Computed values

| Formula | Symmetry | Theory | Remark | Highest optical phonon frequency at Γ [cm⁻¹] |
|---|---|---|---|---|
| FeRh2Co | I-4m2 | PBEsol | without LO-TO splitting | 246 |
| Ir8Rh2Co | C2/m | PBEsol | without LO-TO splitting | 225 |
| IrCoPtAl | P4mm | PET-OMat-S (machine-learned potential) | without LO-TO splitting | 333 |
| B5N4P | I-4 | PBEsol | without LO-TO splitting | 1053 |
| In2PSb | I-42d | PET-OMat-S (machine-learned potential) | without LO-TO splitting | 289 |
| BaScTe3 | C2/m | PET-OMAD-S+D3(BJ) (machine-learned potential) | without LO-TO splitting | 245 |
| Ta3Pd | Cmmm | EAM (force field) | doubtful: it relaxed to a cell whose proportions differ from the given one's by over 8%; without LO-TO splitting | 171 |
| VPt2S4Te2 | C2/m | rVV10 | without LO-TO splitting | 313 |
| TiNbGe2Si2 | C2 | MACE-MPA-0 (machine-learned potential) | without LO-TO splitting | 352 |
| TlCuS | P4/nmm | rVV10 | without LO-TO splitting | 244 |
| NbCoGe | P63mc | MACE-MPA-0 (machine-learned potential) | without LO-TO splitting | 265 |
| LaPd2Sn2 | C2/m | vdW-DF-C09 | without LO-TO splitting | 214 |
| La2OSe2 | Cmc21 | SevenNet-l3i5 (machine-learned potential) | doubtful: it relaxed to a cell whose proportions differ from the given one's by over 8%; without LO-TO splitting | 319 |
| Y4CoAg | C2/c | PBEsol | without LO-TO splitting | 203 |
| CsPdBr3 | C2/m | PBEsol | without LO-TO splitting | 267 |
| BeTlBr3 | C2/m | PBEsol | without LO-TO splitting | 542 |
| InGa3Al2N6 | P31m | PBEsol | without LO-TO splitting | 728 |
| Sc3FeIn3Ge2 | P-62m | PBEsol | without LO-TO splitting | 261 |
| SrAu2Cu | R-3m | SevenNet-l3i5 (machine-learned potential) | without LO-TO splitting | 157 |
| Y3AuZn2 | P4/mmm | PET-OMat-S (machine-learned potential) | without LO-TO splitting | 148 |
| Zr3Fe | P4/mmm | EAM (force field) | without LO-TO splitting | 227 |
| Ni2AuCu | P4mm | PBEsol | without LO-TO splitting | 262 |
| Sc3PtNi2 | P4/mmm | PBEsol | without LO-TO splitting | 266 |
| Sc3Ir2Co | P-3m1 | r²SCAN | without LO-TO splitting | 285 |
| Mg2CdZnO4 | I-42m | PBEsol | without LO-TO splitting | 517 |
| TiV2Mo | Fm-3m | PBEsol | without LO-TO splitting | 260 |
| Na3VBr6 | C2 | PBEsol | without LO-TO splitting | 257 |
| Co5Pd | P-3m1 | PET-OMat-S (machine-learned potential) | without LO-TO splitting | 261 |
| Nb3WMo2 | Cm | PBEsol | without LO-TO splitting | 258 |
| LaNiRuGe2 | I-4m2 | PBEsol | without LO-TO splitting | 282 |
| Pb2CdSnTe4 | R3m | MACE-MPA-0 (machine-learned potential) | without LO-TO splitting | 133 |
| Sn2HgS3 | I4/mmm | SevenNet-l3i5 (machine-learned potential) | without LO-TO splitting | 223 |